Simulation summary

Task: estimate the r²SCAN+rVV10 result for rhombohedral AgBi₂SbO₆ in R3̄m.
Answer: energy of formation -1.13 eV per atom

Q: What does r²SCAN+U give for tetragonal PtTiF₄ in P4/nmm (remark: the magnetic order is undecided)?
A: The net moment is 0.12 μB per atom.

Task: estimate the r²SCAN result for monoclinic GaHfO₂(BO₃) in Cc.
Answer: energy of formation -2.84 eV per atom

Task: estimate the r²SCAN result for the hexagonal HfNbMn₃Fe (101̄1) surface in P6₃mc.
Answer: surface energy 2.35 J/m²

Q: What does r²SCAN+U give for La2VO5 in P-1?
A: The calculated band gap is 1.15 eV.

Task: estimate the r²SCAN result for the (11-1) surface of TiO2 in C2 (remark: perhaps lowered by a distortion).
Answer: surface energy 1.05 J/m²
In experiments on TiO2 (rutile, P42/mnm), the mean surface energy is 2.2 J/m² (surface enthalpy).

Q: What does r²SCAN give for GaNbWO6 in P21?
A: The energy of formation is -2.36 eV per atom.

Task: estimate the r²SCAN result for the tetragonal Co₂Be (100) surface in I4/mmm.
Answer: surface energy 2.74 J/m²